Simulation summary

We ran r2SCAN+rVV10 on a bilayer of GaSe-type GaInS2 (S-Ga-In-S from the bottom) on PtSe2 sliding from AbC AbbA to AbC BccB stacking (stacking order: bottom → top, anions: uppercase, in-plane lattices: strained to match) (remark: not checked against measurements) and found that its interlayer binding energy (in AbC AbbA stacking) is 16.45 meV/Å², its sliding barrier out of AbC AbbA stacking is 18.07 meV per unit cell, its sliding barrier normalized by interface area, starting from AbC AbbA stacking is 1.526 meV/Å^2 and its sliding barrier out of AbC BccB stacking is 15.82 meV per unit cell.
When the Sn_Si–Ni_i center in Si (charge +1, spin 1/2, about Cs symmetry, nucleus: Si with 4 Si at 2.34 to 2.37 Å, 4.46 Å from the atom with the most spin, mean of 2 alike) is calculated with PBEsol on HSE06 geometries (remark: sensitive to the k-mesh), the spin-up minus spin-down electron count in the atom's Voronoi cell is 0.013 electrons.
We ran DFT (r2SCAN) on an O atom (bonded to 1 In and 2 Ga; 2.51 Å from the defect) at interstitial H (charge +1; as a hydroxyl; nearest metals Ga at 2.5 Å, In at 2.6 Å, Ga at 2.6 Å, Ga at 2.7 Å and In at 2.8 Å) in amorphous In-Ga oxide (In:Ga = 1:1) (remark: such values missed their lab check; a learned potential made the glass; includes a lasting rearrangement of the glass) and found that its ¹⁷O C_Q is 4.42 MHz and its EFG asymmetry parameter η is 0.68.
We ran rev-vdW-DF2 on the reaction N2H4* → 2 NH2* on Rh(211) precovered with 1.7 hfac per nm² (1.78 nm² cell, hfac: hexafluoroacetylacetonate) (remark: this method missed its lab check on clean surfaces' barriers; the layer has a lower arrangement that the search missed; the search may have missed a lower arrangement of the layer; any barrier to entering the layer is left out) and found that its apparent activation energy relative to the gas-phase reactant is -1.82 eV.
We ran DFT (PBEsol) on W_i in tetragonal GeO2 (in the energetically most favorable arrangement on its migration route) (remark: a rival form or path lies close; the supercell may bias an open shell's anisotropy; not checked against measurements) and found that its algebraically smallest eigenvalue of P_ij, the elastic dipole tensor, in the +3 charge state with E_F at the valence-band edge (positive if the crystal expands) is 37.1 eV, its elastic dipole tensor, middle principal component, q = +3, E_F at VBM, positive if the defect expands the lattice is 45.7 eV and its P_1 in the +3 charge state for E_F = E_v (elastic dipole principal values ordered P_1 ≥ P_2 ≥ P_3, positive for dilatation of the crystal) is 54.6 eV.
We ran HSE06 on r2SCAN+rVV10 geometries on In-doped wurtzite GaN with In on 16.7% of cation sites ((0001) film with ε_xx = ε_yy = -2% in the film plane, one Ga40In8N48 SQS supercell, all dipoles reversed together via the layered hexagonal structure) and found that its computed bandgap energy (at the transition state) is 2.73 eV.
We ran r2SCAN on HSE06 geometries on the Al_Zr–Ta_Zr center in monoclinic ZrO2 in P21/c, No. 14 (charge -1, spin 1/2, about C1 symmetry, nucleus: Al with 6 O at 1.86 to 2.12 Å, part of the defect, 3.77 Å from the atom with the most spin) (remark: the isotropic part lacks core polarization) and found that its a_iso(²⁷Al) is 2.20 MHz and its ²⁷Al dipolar hyperfine coupling b (A_∥ = a_iso + 2b) is 0.38 MHz.
When the gas-phase abstraction Ru(Me-amd)2(CO)2 + OH → Ru(CH3NC(CH3)NCH2)(Me-amd)(CO)2 + H2O (Me-amd: N,N'-dimethylacetamidinate) is calculated with PW6B95-D3(BJ)//ωB97X-D3(BJ) (remark: the same calculation in ωB97M-V missed its lab check on transition metals' reaction enthalpies), the enthalpy change from reactants to products at 298 K is -141.7 kJ mol⁻¹.
When a lattice N atom given an initial recoil energy in GaN in P63mc, No. 186 (wurtzite-type, 192-atom supercell at 0 K, one trajectory with recoil energy 17.2 eV, recoil atom 4-fold coordinated by Ga, moving away from one bonding partner ~3° off their bond axis, 68° from head-on with a bonding partner, polar angle 107° from c, N atom 4.3 Å along the launch line and 1.4 Å off it) is calculated with PBEsol on r2SCAN geometries (remark: not checked against measurements), the E_stored (relaxed defect configuration) is 7.39 eV.
We ran optB88-vdW//rev-vdW-DF2 on the reaction Mo(C6H6)2* → Mo(cyclo[CCHCHCHCHCH])(C6H6)* + H* on Si-terminated tetragonal MoSi2(112) precovered with 4.8 H per nm² (1.65 nm² cell) (remark: the same calculation in rev-vdW-DF2 missed its lab check on clean surfaces' barriers; the surface itself rearranges) and found that its intrinsic activation energy of the surface step, from the adsorbed reactant is 1.30 eV.
We ran DFT (PBEsol) on a single Nb atom adsorbed at a close-packed step of Pt(100) (remark: the same calculation in r2SCAN+rVV10 missed its lab check on metal adatoms; the adatom is metastable, as it's lower once it enters or rearranges the surface) and found that its adsorption energy at the step foot, relative to the free atom (negative = bound) is -9.282 eV.
When the reaction ZrCl4 → ZrCl3* + Cl* (dissociative adsorption) on clean α-quartz SiO2(0001) terminated with Si–O–Si bridges (simulation box cross-sectional area: 1.44 nm2) is calculated with HSE06-D3(BJ)//r2SCAN+rVV10 (remark: r2SCAN+rVV10 missed its lab check on barriers; may be largely strain), the E_a (from the adsorbed state) is 3.89 eV, the relative energy of the TS (separated reactants = 0) is 3.32 eV and the overall energy barrier (largest rise from any state to a subsequent one) is 3.89 eV.